We ran PBEsol on Ti₅In in Cmmm (ε = +1.5% along [010], all other strain components zero) and found that its electronic DOS in a window of about ±0.2 eV centered on the Fermi energy is 1.356 states/eV per atom, its E_strain is 1.051 meV/atom and its stress along the uniaxial loading direction (positive for tension) is 2.021 GPa.
When Fe3Cu4 in R3 is calculated with PBEsol, the a is 6.636 Å, the unit cell dimension c is 6.169 Å, the mass density is 8.930 g cm⁻³, the mean nearest-neighbor separation is 2.477 Å, the smallest first-neighbour distance of copper is 2.497 Å and the distance from Cu to its farthest first-shell neighbor is 2.536 Å.
When NiAs-type MgTe in P6₃/mmc (ε = +2% along [112̄0], all other strain components zero) is calculated with HSE06, the calculated E_gap is 1.42 eV. Experiment gives unstrained MgTe (zincblende, F-43m) a band gap of 3.4 eV (direct, low temperature).
We ran PBE0 on In4B3P7 in Imm2 and found that its calculated E_gap is 1.81 eV.
We ran r2SCAN on HfGeO₄ in Cmmm and found that its conduction-band effective mass is 0.37 m_e.
We ran PET-OMat-S (machine-learned potential) on PtPd₂Cu₉ in P4/mmm (-1% strain applied along the [100] axis) and found that its volume per atom is 12.8 Å³/atom.
We ran SevenNet-0 (machine-learned potential) on IrRu7 in Fm-3m and found that its volume per atom is 14.0 Å³/atom.
When Ca2Zn2GeSn in P-6m2 is calculated with SG4, the electronic DOS in a window of about ±0.2 eV centered on the Fermi energy is 0.194 states/eV per atom.